Simulation summary

PBEsol on r2SCAN+rVV10 geometries gives a free-standing (-101) film of 5 cation layers cut from monoclinic (P21/c) HfO2 (bare) (remark: not checked against measurements) a surface energy σ (mean of both faces) of 1.50 J/m^2, an E$_{rel}$ (reference: bulk monoclinic P21/c) of 647.9 meV per cation and a magnitude of the vacuum-level step across the film of 0.00 eV.
one-shot HSE06 on r2SCAN+rVV10 orbitals and geometries gives a free-standing Hf$_{0.5}$Zr$_{0.5}$O$_{2}$ slab (parent phase: antipolar orthorhombic Pbca, orientation: (001), cation layers: 6) (10.0 x 5.2 x 5.1 Å reference cell for hkl, interleaved Hf and Zr planes, top and bottom surfaces each with 5 H$_{2}$O adsorbed per 53 Å² cell) (remark: the same calculation in r2SCAN+rVV10 missed its lab check) a surface energy σ (mean of both faces, relative to the crystal and free H2O at 0 K) of -0.25 J/m^2 and a total-energy change on adsorption per H$_{2}$O added to the pristine slab (negative if stabilizing) of -1.312 eV.
HSE06 on r2SCAN+rVV10 geometries predicts that a slab model of the monoclinic ZrO$_{2}$ (001) surface (P21/c, free-standing, 6 cation layers) (Cl substituted for O at 2 Cl per O, 1 O replaced per 27 Å² on each face) (remark: not checked against measurements) has a surface energy σ (mean of both faces, relative to the crystal and free HCl and H2O at 0 K) of 0.64 J/m^2, an energy with respect to the bulk monoclinic (P21/c) phase and isolated HCl and H$_{2}$O molecules at 0 K of 178.1 meV per cation, a ΔE per O → 2 Cl exchange vs. the bare slab (HCl in, H$_{2}$O out, negative if favorable) of -1.405 eV, a magnitude of the vacuum-level step across the film of 0.00 eV and a change in ionization potential relative to the bare film (from the bulk VBM, averaged over both surfaces) of 0.77 eV.